GaCu₂RhSc₄ (10-10) (R-3m), 6.6 Å thick film | r2SCAN | mean nearest-neighbour distance: 2.663 angstrom | vertical distance between the film's topmost and bottommost nuclei: 5.354 angstrom | minimum atomic pair distance r_min: 2.512 angstrom
L12 Ru₃Nb (311), 5.8 Å thick film | r2SCAN | mean nearest-neighbour distance: 2.606 angstrom | vertical distance between the film's topmost and bottommost nuclei: 4.420 angstrom | minimum atomic pair distance r_min: 2.563 angstrom